MnCaCs2F6 (P4/mmm, no. 123) was studied in r²SCAN+U, where its calculated bandgap energy equals 5.03 eV.

Within r2SCAN, Ta2O3Cl3 (P4/mmm) is found to have a calculated bandgap energy of 1.11 eV.

ZnBaAsH (P4/nmm, no. 129) was studied in HSE06, where its calculated bandgap energy equals 0.94 eV.

Within HSE06, K4Te2(CO3) (P-3m1) is found to have a calculated bandgap energy of 1.88 eV.

Within PBE, AuK (Fm-3m, no. 225) is found to have a calculated bandgap energy of 2.28 eV.

Within r2SCAN, Fe4Cu2Cs4O9 (C2, no. 5) is found to have a calculated bandgap energy of 2.22 eV.

VTi2O5 (C2/c, no. 15) was studied in r²SCAN+U, where its calculated bandgap energy equals 0.61 eV.

Within HSE06, α-CaAlF5 (C2/c) is found to have a calculated bandgap energy of 9.56 eV.

Within r2SCAN, FeHf2Si2 (P4/mbm, no. 127) is found to have a calculated bandgap energy of 0.00 eV.

Cd2LiTe2F13 (P1, no. 1) was studied in DD-r²SCANH with spin-orbit coupling, where its calculated bandgap energy equals 8.54 eV.

Within r2SCAN, K3As11 (C2, no. 5) is found to have a calculated bandgap energy of 1.70 eV.

Within HSE06, TcLi3O4 (I-42m, no. 121) is found to have a calculated bandgap energy of 2.93 eV.

Within r²SCAN+rVV10, Mg5CaAs4 (P-3m1, no. 164) is found to have a calculated bandgap energy of 1.47 eV.

Ba2TlSbTe4 (C2/m, no. 12) was studied in HSE06, where its calculated bandgap energy equals 1.22 eV.

Bi2RbBrF6 (P-3m1, no. 164) was studied in HSE06, where its calculated bandgap energy equals 5.17 eV.

MoPO4 (Cmcm, no. 63) was studied in r2SCAN, where its calculated bandgap energy equals 1.81 eV.

Hg2Cl (I4/mmm, no. 139) was studied in r²SCAN+D3, where its calculated bandgap energy equals 0.08 eV.

Within HSE06, YLiTe2 (R-3m, no. 166) is found to have a calculated bandgap energy of 1.67 eV.

In the lab, MoVO5 (P4/n) shows an optical gap of 0.9 eV (direct allowed plot, lower of two edges, photoacoustic spectroscopy). MoVO5 (P4/n, no. 85) was studied in HSE06+D3, where its calculated bandgap energy equals 3.25 eV.

Within r²SCAN+rVV10, ZnLiSbO4 (Imma, no. 74) is found to have a calculated bandgap energy of 2.20 eV.

Within HSE06, CdGeO3 (R-3c) is found to have a calculated bandgap energy of 2.93 eV.

Within DD-RSH-CAM with spin-orbit coupling, La2GeI2 (R-3m) is found to have a calculated bandgap energy of 0.67 eV.

Within rev-vdW-DF2, TlAs4O6F (P1, no. 1) is found to have a calculated bandgap energy of 2.64 eV.

Rh6NaSiP3 (P-6m2, no. 187) was studied in r2SCAN, where its calculated bandgap energy equals 0.00 eV.